First-principles data

DFT (r2SCAN) run on wurtzite GaN, substitutional Zr on the Ga site, 1 in 18 finished: ΔE_sub = 0.1 eV
rev-vdW-DF2 run on ordered Ge0.5Si0.5O2 (P21/c, monoclinic), (001) surface, 9.4 Å film finished: conduction band minimum below the vacuum level = 4.7 eV
DFT (r2SCAN) run on ThSi2-type YSi2 (I41/amd, tetragonal), substitutional Ce on the Y site, 1 in 10 finished: ΔE_sub = -0.3 eV
hybrid DFT (HSE06) run on Ni1 S4 Zr2 (Cm, monoclinic), (010) surface, 3.6 Å film finished: E_vac − E_VBM = 5.9 eV
hybrid DFT (HSE06) run on SrTiP2O8 (C2/c) finished: calculated largest energy gap near the Fermi level = 4.607 eV, calculated ε(lowest unoccupied) − ε(highest occupied) = 4.607 eV; vs experiment: SrTiP2O8 (phase not stated): optical gap 3.6 eV (UV absorption edge, UV-Vis absorption)
DFT (r2SCAN) run on Cu2 Si1 Te4 Zn1 (P1, triclinic) finished: formation energy = -0.2 eV/atom
r²SCAN+D3(BJ) run on BaAuO2 (P63/mmc) (remark: doubtful: a missing or small moment may come from starting with too little spin, or none) finished: electronic DOS in a window of about ±0.2 eV centered on the Fermi energy = 1.580 states/eV per atom
DFT-LDA run on Ge1 In2 Te4 (C2/m, monoclinic) finished: electronic DOS in a window of about ±0.4 eV centered on the Fermi energy = 0.332 states/eV per atom